{"formula": "3C-carborundum", "case": "substitutional Au impurity at the Si site, neutral, 3 unpaired electrons, 1e20 defects/cm³", "xc": "r2SCAN + T-matrix and Boltzmann transport", "remark": "this method missed its lab check; leaves out scattering by the defect's spin or reorientation", "average phonon-defect scattering rate at 2 THz due to the mass difference only [ns⁻¹]": 3.9, "average phonon-defect scattering rate at 3 THz due to the mass difference only [ns⁻¹]": 54, "average phonon-defect scattering rate at 4 THz due to the mass difference only [ns⁻¹]": 800, "average phonon-defect scattering rate at 6 THz due to the mass difference only [ns⁻¹]": 130, "average phonon-defect scattering rate at 8 THz due to the mass difference only [ns⁻¹]": 64, "average phonon-defect scattering rate at 12 THz due to the mass difference only [ns⁻¹]": 63}